Simulation summary

Q: What does HSE06 give for CsCl-type cobalt monosilicide (+2.25% shear strain between [001] and [110])?
A: The minimum optical phonon frequency ω$_{min}$ at the Γ point (imaginary modes negative) is 251.9 cm⁻¹.

Task: estimate the PBEsol result for Sc2O2S (space group P-3m1).
Answer: minimum optical phonon frequency ω$_{min}$ at the Γ point (imaginary modes negative) 193.7 cm⁻¹, relative permittivity ε$_r$ (electronic contribution, averaged over directions) 6.483, directionally averaged lattice thermal conductivity κ$_L$ at 300 K 15.77 W/m·K, in-plane (⊥ c) lattice thermal conductivity at 300 K 17.60 W/m·K, c-axis κ$_{lat}$ at 300 K 12.11 W/m·K and isotopically pure lattice thermal conductivity κ$_{pure}$ at 300 K, averaged over x, y and z 15.92 W/m·K

Task: estimate the HISS result for Ca$_3$MgO$_4$ (space group P$\bar{4}$3m, #215).
Answer: minimum optical phonon frequency ω$_{min}$ at the Γ point (imaginary modes negative) 170.5 cm⁻¹

Q: What does PBEsol give for BiSbO4 (space group Cmc21)?
A: The minimum optical phonon frequency ω$_{min}$ at the Γ point (imaginary modes negative) is 53.79 cm⁻¹, the relative permittivity ε$_r$ (electronic contribution, averaged over directions) is 5.633 and the zero-frequency electronic refractive index (directional average) is 2.373.

Q: What does PET-OMat-S (machine-learned potential) give for AlScO3 (space group P21/m)?
A: The minimum optical phonon frequency ω$_{min}$ at the Γ point (imaginary modes negative) is 164.7 cm⁻¹, the directionally averaged lattice thermal conductivity κ$_L$ at 300 K is 5.704 W/m·K and the isotopically pure lattice thermal conductivity κ$_{pure}$ at 300 K, averaged over x, y and z is 5.705 W/m·K.

Task: estimate the HSE06 result for HgZnS2 (space group Pna21) (+2% biaxial strain in the (001) plane, other dimensions held).
Answer: minimum optical phonon frequency ω$_{min}$ at the Γ point (imaginary modes negative) 33.45 cm⁻¹

Task: estimate the PET-OMat-S (machine-learned potential) result for Lu$_2$Ti$_2$O$_7$ (lutetium titanate) (space group C2/m, #12) (-3% uniaxial strain along [001]).
Answer: minimum optical phonon frequency ω$_{min}$ at the Γ point (imaginary modes negative) 102.2 cm⁻¹

Q: What does HSE06 give for Ba$_2$SnO$_4$ (barium orthostannate) (space group Pbam, #55)?
A: The minimum optical phonon frequency ω$_{min}$ at the Γ point (imaginary modes negative) is 67.59 cm⁻¹.

Task: estimate the PBEsol result for W$_{10}$MoNb (space group P$\bar{1}$, #2).
Answer: minimum optical phonon frequency ω$_{min}$ at the Γ point (imaginary modes negative) 135.1 cm⁻¹

Task: estimate the MACE-MPA-0 (machine-learned potential) result for Al$_5$Rh$_2$Ru$_3$ (space group P2/m, #10).
Answer: minimum optical phonon frequency ω$_{min}$ at the Γ point (imaginary modes negative) 122.1 cm⁻¹

Q: What does r2SCAN+D3(BJ) give for SbS (space group P$\bar{3}$m1, #164) (+0.75% shear strain between [11-20] and [0001])?
A: The minimum optical phonon frequency ω$_{min}$ at the Γ point (imaginary modes negative) is 14.73 cm⁻¹.

Task: estimate the PBEsol result for InLaCN$_2$O$_2$ (space group P3m1, #156).
Answer: minimum optical phonon frequency ω$_{min}$ at the Γ point (imaginary modes negative) 83.16 cm⁻¹, relative permittivity ε$_r$ (electronic contribution, averaged over directions) 4.870, zero-frequency electronic refractive index (directional average) 2.207 and birefringence n$_∥$ − n$_⊥$ relative to the optic axis 0.363

Q: What does GFN1-xTB (tight binding) give for GaIn$_3$N$_4$ (space group P$\bar{4}$3m, #215)?
A: The minimum optical phonon frequency ω$_{min}$ at the Γ point (imaginary modes negative) is 87.53 cm⁻¹.

Q: What does PET-OMat-S+D3(BJ) (machine-learned potential) give for RhInNa$_2$Cl$_6$ (space group R3, #146)?
A: The minimum optical phonon frequency ω$_{min}$ at the Γ point (imaginary modes negative) is 67.27 cm⁻¹.

Task: estimate the PBEsol result for AlWMo$_2$ (space group Fm$\bar{3}$m, #225).
Answer: minimum optical phonon frequency ω$_{min}$ at the Γ point (imaginary modes negative) 161.1 cm⁻¹ and electronic MFP λ$_e$ (T = 300 K) 4.341 nm

Q: What does r²SCAN give for Zn$_2$Ni$_2$NbTi (space group P$\bar{3}$m1, #164)?
A: The minimum optical phonon frequency ω$_{min}$ at the Γ point (imaginary modes negative) is 103.5 cm⁻¹.

Q: What does PET-OMat-S (machine-learned potential) give for Nb$_3$MoC$_2$N$_2$ (space group P4/mmm, #123)?
A: The minimum optical phonon frequency ω$_{min}$ at the Γ point (imaginary modes negative) is -228.9 cm⁻¹.

Q: What does LDA give for CoPt2Cu (space group Pmmm)?
A: The minimum optical phonon frequency ω$_{min}$ at the Γ point (imaginary modes negative) is 88.86 cm⁻¹.

Q: What does PBEsol give for NiAs-type magnesium selenide?
A: The minimum optical phonon frequency ω$_{min}$ at the Γ point (imaginary modes negative) is 125.8 cm⁻¹, the directionally averaged lattice thermal conductivity κ$_L$ at 300 K is 5.009 W/m·K, the in-plane (⊥ c) lattice thermal conductivity at 300 K is 4.364 W/m·K, the c-axis κ$_{lat}$ at 300 K is 6.299 W/m·K and the isotopically pure lattice thermal conductivity κ$_{pure}$ at 300 K, averaged over x, y and z is 5.166 W/m·K.

Task: estimate the LDA result for Cd$_3$SeTe$_2$ (space group P$\bar{3}$m1, #164).
Answer: minimum optical phonon frequency ω$_{min}$ at the Γ point (imaginary modes negative) 31.89 cm⁻¹

Task: estimate the r²SCAN result for GeSiC (space group P3m1) (at 3 GPa).
Answer: minimum optical phonon frequency ω$_{min}$ at the Γ point (imaginary modes negative) 91.16 cm⁻¹

Task: estimate the PBEsol result for Hg$_2$Cd$_2$BeSe$_5$ (space group I$\bar{4}$m2, #119).
Answer: minimum optical phonon frequency ω$_{min}$ at the Γ point (imaginary modes negative) 13.78 cm⁻¹

Q: What does rVV10 give for Sn$_3$GeS$_4$ (space group Pm, #6) (on the lattice of Sn3GeSe4)?
A: The minimum optical phonon frequency ω$_{min}$ at the Γ point (imaginary modes negative) is 26.04 cm⁻¹.

Task: estimate the rVV10 result for AuPS$_2$ (space group Pm, #6).
Answer: minimum optical phonon frequency ω$_{min}$ at the Γ point (imaginary modes negative) 91.44 cm⁻¹